ωB97M-V//ωB97X-D3(BJ) run on gaseous SbH2(tBu), name: (tert-butyl)dihydridoantimony finished: E(cation//cation) − E(cation//neutral) = -0.46 eV
ωB97M-V//ωB97X-D3(BJ) run on gaseous [InCl3]2, name: indium trichloride dimer finished: E(cation//cation) − E(cation//neutral) = -1.56 eV, ΔE_relax (anion, neutral geometry → anion geometry) = -1.51 eV
ωB97M-V//ωB97X-D3(BJ) run on gaseous TaCl5(py), name: pentachloro(pyridine)tantalum finished: E(cation//cation) − E(cation//neutral) = -0.90 eV, ΔE_relax (anion, neutral geometry → anion geometry) = -0.29 eV
ωB97M-V//ωB97X-D3(BJ) run on gaseous Hf(vinyl)Cl3, name: trichloro(vinyl)hafnium finished: E(cation//cation) − E(cation//neutral) = -1.02 eV, ΔE_relax (anion, neutral geometry → anion geometry) = -0.34 eV
ωB97M-V//ωB97X-D3(BJ) run on gaseous Nb(SH)3, name: tris(sulfanyl)niobium (remark: the neutral has a lower form) finished: E(cation//cation) − E(cation//neutral) = -0.44 eV, anion energy change on relaxation from the neutral geometry (with rearrangement) = -1.77 eV
ωB97M-V//ωB97X-D3(BJ) run on gaseous GeCl2(SMe2), name: dichloro(dimethyl sulfide)germanium finished: E(cation//cation) − E(cation//neutral) = -0.55 eV
ωB97M-V//ωB97X-D3(BJ) run on gaseous Ge(OAc)2, name: bis(acetato)germanium finished: E(cation//cation) − E(cation//neutral) = -0.75 eV
ωB97M-V//ωB97X-D3(BJ) run on gaseous SO2Cl, name: chlorodioxosulfur finished: E(cation//cation) − E(cation//neutral) = -1.19 eV, ΔE_relax (anion, neutral geometry → anion geometry) = -0.96 eV
ωB97M-V//ωB97X-D3(BJ) run on gaseous Ir(OMe)3, name: trimethoxoiridium finished: E(cation//cation) − E(cation//neutral) = -0.46 eV, ΔE_relax (anion, neutral geometry → anion geometry) = -1.07 eV
ωB97M-V//ωB97X-D3(BJ) run on gaseous RhBr(CO)2, name: bromodicarbonylrhodium finished: E(cation//cation) − E(cation//neutral) = -0.35 eV, ΔE_relax (anion, neutral geometry → anion geometry) = -0.44 eV
ωB97M-V//ωB97X-D3(BJ) run on gaseous Ni(OH), name: hydroxonickel finished: E(cation//cation) − E(cation//neutral) = -0.11 eV
ωB97M-V//ωB97X-D3(BJ) run on gaseous C2Cl4, name: tetrachloroethylene finished: E(cation//cation) − E(cation//neutral) = -0.28 eV
ωB97M-V//ωB97X-D3(BJ) run on gaseous SiCl2(NEtMe), name: dichloro(ethylmethylamido)silicon finished: E(cation//cation) − E(cation//neutral) = -1.18 eV, ΔE_relax (anion, neutral geometry → anion geometry) = -1.13 eV
ωB97M-V//ωB97X-D3(BJ) run on gaseous Mg(CF3)2, name: bis(trifluoromethyl)magnesium finished: energy change of the cation on relaxation from the neutral geometry (with rearrangement) = -1.22 eV, ΔE_relax (anion, neutral geometry → anion geometry) = -0.92 eV
ωB97M-V//ωB97X-D3(BJ) run on gaseous GaFBr, name: bromofluorogallium finished: E(cation//cation) − E(cation//neutral) = -1.15 eV, ΔE_relax (anion, neutral geometry → anion geometry) = -0.59 eV
ωB97M-V//ωB97X-D3(BJ) run on gaseous NiHBr, name: bromohydridonickel finished: energy change of the cation on relaxation from the neutral geometry (with rearrangement) = -2.30 eV, ΔE_relax (anion, neutral geometry → anion geometry) = -0.24 eV
ωB97M-V//ωB97X-D3(BJ) run on gaseous SbEt3, name: triethylantimony finished: E(cation//cation) − E(cation//neutral) = -0.48 eV
ωB97M-V//ωB97X-D3(BJ) run on gaseous GaF(OH)2, name: fluorodihydroxogallium finished: E(cation//cation) − E(cation//neutral) = -0.75 eV, ΔE_relax (anion, neutral geometry → anion geometry) = -0.88 eV
ωB97M-V//ωB97X-D3(BJ) run on gaseous IrCp(CO)(N2), name: carbonyl(cyclopentadienyl)(dinitrogen)iridium finished: E(cation//cation) − E(cation//neutral) = -0.25 eV
ωB97M-V//ωB97X-D3(BJ) run on gaseous BHCl, name: chlorohydridoboron finished: E(cation//cation) − E(cation//neutral) = -1.22 eV, ΔE_relax (anion, neutral geometry → anion geometry) = -0.48 eV
ωB97M-V//ωB97X-D3(BJ) run on gaseous ZnEtPh, name: ethyl(phenyl)zinc finished: E(cation//cation) − E(cation//neutral) = -0.36 eV
ωB97M-V//ωB97X-D3(BJ) run on gaseous InMe(NHtBu), name: (tert-butylamido)(methyl)indium finished: E(cation//cation) − E(cation//neutral) = -1.18 eV, ΔE_relax (anion, neutral geometry → anion geometry) = -0.53 eV
ωB97M-V//ωB97X-D3(BJ) run on gaseous GeFI3, name: fluorotriiodogermane finished: E(cation//cation) − E(cation//neutral) = -0.49 eV, ΔE_relax (anion, neutral geometry → anion geometry) = -1.03 eV
ωB97M-V//ωB97X-D3(BJ) run on gaseous Mg(NH2)(NEt2), name: amido(diethylamido)magnesium finished: E(cation//cation) − E(cation//neutral) = -0.23 eV
ωB97M-V//ωB97X-D3(BJ) run on gaseous Cu(allyl)2, name: bis(allyl)copper (remark: spin-contaminated) finished: E(cation//cation) − E(cation//neutral) = -0.62 eV
ωB97M-V//ωB97X-D3(BJ) run on gaseous Ir(MeCp)2, name: bis(methylcyclopentadienyl)iridium finished: E(cation//cation) − E(cation//neutral) = -0.72 eV
ωB97M-V//ωB97X-D3(BJ) run on gaseous Zr(NCO)(OMe)3, name: (isocyanato)trimethoxozirconium finished: E(cation//cation) − E(cation//neutral) = -0.58 eV
ωB97M-V//ωB97X-D3(BJ) run on gaseous ZnCp2, name: bis(cyclopentadienyl)zinc finished: E(cation//cation) − E(cation//neutral) = -0.28 eV
ωB97M-V//ωB97X-D3(BJ) run on gaseous Mo(PF3)4, name: tetrakis(trifluorophosphine)molybdenum finished: E(cation//cation) − E(cation//neutral) = -0.76 eV, ΔE_relax (anion, neutral geometry → anion geometry) = -0.37 eV
ωB97M-V//ωB97X-D3(BJ) run on gaseous GeF(NH2)3, name: triaminofluorogermane finished: E(cation//cation) − E(cation//neutral) = -1.13 eV
ωB97M-V//ωB97X-D3(BJ) run on gaseous Mo(CO)3, name: tricarbonylmolybdenum finished: E(cation//cation) − E(cation//neutral) = -0.34 eV, ΔE_relax (anion, neutral geometry → anion geometry) = -0.03 eV
ωB97M-V//ωB97X-D3(BJ) run on gaseous HfH(NMe2)3, name: tris(dimethylamido)hydridohafnium finished: E(cation//cation) − E(cation//neutral) = -0.67 eV